Formula	Space group	Case	Theory	Remark	Result	experimental value
KMgYN2	P-4m2	under 1 GPa pressure	DFT-LDA	-	hole mass (harmonic mean over directions) 2.156 m_e	-
Cd2TiSnO6	R3	-	GGA-PBEsol	-	hole mass (harmonic mean over directions) 1.243 m_e	-
LiAg3H4F8	R-3m	-	GGA-PBEsol	doubtful	hole mass (harmonic mean over directions) 7.418 m_e	-
ZnS	P6_3mc	+1.6% (0001) biaxial strain, out-of-plane dimension fixed	GGA-PBEsol	-	hole mass (harmonic mean over directions) 0.383 m_e; energy relative to the unstrained cell 4.889 meV/atom; mean in-plane stress, positive in tension 2.858 GPa	unstrained ZnS (phase not stated): hole mass 0.58 m_e
SnHfO2S	P4/mmm	under 6 GPa pressure	r²SCAN	-	hole mass (harmonic mean over directions) 0.118 m_e	-
Ga5AlN6	P31m	+2% uniaxial deformation along [11-20], cell otherwise fixed	DFT-LDA	-	hole mass (harmonic mean over directions) 0.487 m_e	-
Al2Se3	R3	+2.25% biaxial strain in the (0001) plane	r²SCAN	-	hole mass (harmonic mean over directions) 1.473 m_e; energy relative to the unstrained cell 7.522 meV/atom; mean in-plane stress, positive in tension 2.063 GPa	-
ScInGa2O6	Cm	-	GGA-PBE	doubtful	hole mass (harmonic mean over directions) 3.944 m_e	-
CdZnTeSe	R3m	-	GLLB-SC	-	hole mass (harmonic mean over directions) 0.219 m_e	-
Cu4In3AlO8	P2/m	under 4 GPa pressure	GGA-PBEsol	doubtful	hole mass (harmonic mean over directions) 1.493 m_e	-
InGa3P4	R3m	+2.4% (11-20) biaxial strain, out-of-plane dimension fixed	r2SCAN+rVV10	-	hole mass (harmonic mean over directions) 0.242 m_e	-
TiO2-II	Pbcn	-	mBJ	-	hole mass (harmonic mean over directions) 1.520 m_e	TiO2 (anatase, I41/amd): hole mass 0.8 m_e (298 K)
Sc2GaN3	P-3m1	(0001) biaxial strain, ε = +1.2%	LAK	-	hole mass (harmonic mean over directions) 0.692 m_e; energy relative to the unstrained cell 4.726 meV/atom; mean in-plane stress, positive in tension 6.076 GPa	-
La2ScAlO6	R-3	+1.6% (0001) biaxial strain, out-of-plane dimension fixed	SCAN	-	hole mass (harmonic mean over directions) 1.047 m_e; energy relative to the unstrained cell 8.263 meV/atom; mean in-plane stress, positive in tension 7.103 GPa	-
InAl5Sb6	Pmm2	-	optB88-vdW	-	hole mass (harmonic mean over directions) 0.169 m_e	-
In2Ag4Cl5Br	P3m1	-	GGA-PBE	-	hole mass (harmonic mean over directions) 1.087 m_e	-